compound  system  functional  remark  substitution energy per O replaced with 2 F, relative to the clean slab, with HF as reactant and H₂O as by-product (negative if exothermic) [eV]
freestanding (001)-oriented ZrO₂ thin film 6 cation layers thick, cut from the ferroelectric orthorhombic Pca2_1 phase  27 Å² surface cell, each face with 1 O replaced at 2 F per O, polar along [001], faces identified by polarization as cut  one-shot HSE06 on r²SCAN+rVV10 orbitals and geometries  not checked against measurements; the film left that phase as it relaxed, and what it became depends on the search; rough, as the bare film leaves this phase  -2.625